First-principles data

Compound & Space group & Case & Method & Volume [Å³/atom] \\
\hline
molybdenum dinitride & P-6m2 & under 16 GPa & DFT (PBEsol) & 8.9 \\
SnPb$_3$O$_4$ (tin lead oxide) & I4mm & - & r2SCAN meta-GGA & 20.3 \\
intermetallic Ru$_3$Al$_5$ & Amm2 & - & MACE-MPA-0 (machine-learned potential) & 14.4 \\
Ru2Ir3Ag & P4/mmm & - & DFT (PBEsol) & 14.2 \\
HgSn2Se2Te & P3m1 & - & rev-vdW-DF2 & 28.6 \\
LuInV$_2$O$_8$ (lutetium indium vanadium oxide) & I-4m2 & - & LDA+U & 12.0 \\
Mg$_2$ZnCdSn$_2$O$_8$ & Imm2 & - & DFT (PBEsol) & 12.1 \\
Sc3Al4Ge2 & P-62m & - & r2SCAN meta-GGA & 17.9 \\